Computed values

At the r2SCAN level, tetragonal (P42/nmc) ZrO2 with N on 3.12% of the anion sites and Cl on 3.12% of the anion sites (stress-free, Zr32O60N2Cl2 cell) (remark: not checked against measurements; the tetragonal cell is distorted, and is tetragonal only on average) shows an orientationally averaged ε∞ of 5.15.
At the LAK on r2SCAN geometries level, In₂O₃:I (Ia-3, [I] = 9.5×10²⁰ cm⁻³, 2.08% of O sites) (neutral dopants on a regular lattice, r2SCAN cell of the dopant-free crystal, SOC off) (remark: not checked against measurements) shows a calculated energy gap of the pure host crystal of 1.913 eV.
According to harmonic transition-state theory on optB88-vdW//rev-vdW-DF2, RuCl₂(CO)₃* → RuCl(CO)₃* + Cl* over Al-terminated RuAl(100) in the presence of 5.6 CH₃ per nm² (surface cell area 1.07 nm²) (remark: the same calculation in rev-vdW-DF2 missed its lab check on clean surfaces' barriers; the layer rearranges into a higher form than its reference, and a lower one may exist; may be too fast, as any rise to the separated fragments isn't counted) has a lg(k_fwd/s⁻¹) at 200 °C of 7.2, a lg(k_fwd/s⁻¹) at 300 °C of 8.2 and a lg(k_fwd/s⁻¹) at 400 °C of 8.8.
At the HSE06 ΔSCF on r2SCAN+rVV10 geometries level, a surface Hf atom (bonded to 6 O, and to N of the adsorbate; 3.1 Å below the adsorbate-free surface's top heavy atom; one of 2 alike) beside intact adsorbed NH on a-HfO₂ with OH coverage of 6.7 nm⁻² (0.84 nm⁻² coverage) (remark: its lab check passed, but had no case like this; one small patch, and a learned potential made the glass; a bond of the surface opens; less sure for a transition metal in a compound) shows a Hf 4f7/2 binding energy shift relative to the substrate peak of 0.06 eV.
At the r2SCAN+rVV10 level, the reaction Zn-O + HCl → Zn-Cl + H-O of one molecule with one Zn-O bond in amorphous ZnSnO3 (at one 2.01 Å bond picked for a low transition state, with the attacked Zn bonded to 4 O, and the leaving O to 2 Sn and 1 Zn at angles of 98° and 132° to the bond) (remark: this method missed its lab check on reaction energies; a learned potential made the glass; other bonds change too; the search is unsure in glasses with a metal; the molecule falls apart with no barrier; includes a lasting rearrangement of the glass) shows a reaction energy ΔE referenced to the isolated molecule and the bare glass, negative if favorable of -0.04 eV.
According to r2SCAN with HSE06 band edges, a tungsten interstitial defect (Wᵢ) in orthorhombic Si₂CN₄ [Aea2, #41] (remark: a lower state may be missing) has a ZPL (e⁻ capture at q = +1) of 3.85 eV, an E_rel (e⁻ capture at q = +1) of 1.37 eV, an average phonon energy for electron capture in charge state +1 of 59 meV, a Huang–Rhys factor (lower bound) for electron capture in the +1 charge state of 23.3, a classical electron capture barrier ΔEb (initial charge +1) of 1.12 eV and a 300 K emission peak width (FWHM) for capture of a CBM electron by the +1 charge state of 0.74 eV.
According to DD-PBE0 on HSE06 geometries, Mn on Ga's site next to Sc on Ga's site in wurtzite GaN [P63mc] (charge -1, spin 5/2, about Cs symmetry, nucleus: Ga with 4 N at 1.91 to 1.96 Å, 3.21 Å from the atom with the most spin, mean of 4 alike) (remark: the isotropic part lacks core polarization) has a Fermi contact term for ⁶⁹Ga of 10.6 MHz and an axial hyperfine coupling constant b of ⁶⁹Ga (with A∥ = a + 2b) of 0.61 MHz.
At the ωB97M-V//r2SCAN+rVV10 level, the ligand transfer F* + SiH2Cl2 → Cl* + SiH2FCl, which hands Cl to a top Li atom (originally bonded to 5 F) on LiF(100) (1.18 nm² cell) (remark: not checked against measurements) shows an E_ads before reaction (negative = bound) of -0.34 eV, a ΔE_rxn (separated reactants → separated products) of -0.19 eV, a ΔE from separated reactants to adsorbed products, prior to desorption of -0.60 eV and a desorption energy of the product molecule of 0.41 eV.
At the rev-vdW-DF2 level, an ordered monolayer of the carboxylic acid C9H18O2 (R-COOH → RCOO* + H*, R = octyl, H* on a surface anion) on pristine AlN(10-10) (2.59 molecules per square nanometre, with 2 in the computational cell) (remark: this kind of calculation missed its lab check; such changes were mostly too negative) shows a Φ_coated − Φ_uncoated (step in E_vac at zero band bending) of -1.50 eV.
According to HSE06, Al on Si's site next to Se on Si's site in diamond cubic Si [Fd-3m] (in its lowest form at each charge) has a ΔV_rel (q = +1, EF = EV) of 9.3 Å^3, a charge-state +1 relaxation volume, Fermi level pinned to the conduction band edge of 6.5 Å^3, a change in formation energy per unit tensile biaxial strain in the (001) plane for charge state +1 with the Fermi level at the valence band maximum of -72 meV/%, a strain derivative of the defect formation energy for uniaxial stress along [110] (tensile strain positive), charge state +1, EF at the VBM, minimum over defect orientations of -38 meV/% and a max ∂E_form/∂ε for [110] uniaxial stress, tension positive, maximum taken over orientations, charge state q = +1, εF = VBM of -29 meV/%.
According to PBEsol on rescaled r2SCAN geometries, a free-standing 1.12 nm thick (101) film of CuAl2 [I4/mcm] (18 atomic layers, both faces Al-terminated and cut 0.34 Å above the next Cu layer, with 4.3 F atoms/nm² adsorbed in an ordered layer on the top face, 300 K, current along [1-1-1]) (remark: not checked against measurements) has a ballistic conductance per unit width of 6.74 G₀/nm, an area-specific ballistic conductance G_bal/A of 0.464 ×10¹⁵ S/m², a bulk-normalized ballistic conductance per area of 0.472 and a fraction of bulk conductivity at the same constant scattering time of 0.288.
According to r2SCAN on HSE06 geometries, As on C's site next to interstitial C in C [Fd-3m] (charge 0, spin 1/2, about Cs symmetry, nucleus: As with 5 C at 1.79 to 2.01 Å, part of the defect, 2.41 Å from the atom with the most spin) (remark: its atoms moved far from the named sites; the isotropic part lacks core polarization; in a test radical the isotropic part was over 25% off the all-electron value) has an isotropic hyperfine coupling to arsenic-75 of 3.59 MHz and an axial hyperfine interaction parameter b for ⁷⁵As (where A∥ = a + 2b) of 1.02 MHz.